| compound | space group | system | functional | theoretical largest energy gap near the Fermi level [eV] | theoretical HOMO-LUMO gap [eV] |
|---|---|---|---|---|---|
| Ba2Zr3O8 | C2/m | neutral Ba vacancy, 26-atom cell | r²SCAN | 3.398 | 0.939 |